| crystal | symmetry | system | theory | remark | surface energy [J/m²] |
|---|---|---|---|---|---|
| trigonal Mg1 Te3 Zn2(11-20) surface | P3m1, #156 | 8.9 Å film | GGA-PBEsol | doubtful: it includes the strain energy of another functional's geometry | 0.32 |
| HfNi2Si2 | I4/mmm | (100) surface, 7.4 Å film | GGA-PBEsol | - | 2.51 |
| MgHgS2 | R3m | (11-20) surface, 6.1 Å film | LDA | - | 0.55 |
| LiAuF6 | R-3 | (10-10) surface, 5.8 Å film | PET-OMAD-S (machine-learned potential) | - | 0.53 |
| corundum-type indium oxide(0001) surface | R-3c, #167 | 4.9 Å film | LDA | doubtful: it includes the strain energy of another functional's geometry | 1.34 |
| rhombohedral ordered AlP0.5As0.5(11-20) surface | R3m, #160 | 9.9 Å film | r²SCAN | doubtful: it includes the strain energy of another functional's geometry | 0.94 |
| orthorhombic Co2 Fe3(010) surface | Fmmm, #69 | 4.0 Å film | PET-OMat-S (machine-learned potential) | - | 2.34 |
| tetragonal La1 Rh1 Si3(100) surface | I4mm, #107 | 12.7 Å film | rVV10 | doubtful: it includes the strain energy of another functional's geometry | 1.24 |